Calculated properties

an In dangling bond (backed by two P and one O) near the interface of Al2O3 on In-terminated InP(001), 0.5 Å into the InP from interface 1, the upper cation-terminated (001) face of InP against Al2O3, total charge -1, reaction: In-H + H in a bond of the channel → bare In + H2 by hybrid DFT (HSE06) (remark: one path at one site in one model; the bonds that change differ from those named; not checked against measurements) → energy of the initial state relative to the neutral dangling bond alone, H2 in the gas and an electron at the conduction edge of InP 0.56 eV, energy of the transition state relative to the neutral dangling bond alone, H2 in the gas and an electron at the conduction edge of InP 1.51 eV, energy of the final state relative to the neutral dangling bond alone, H2 in the gas and an electron at the conduction edge of InP 0.15 eV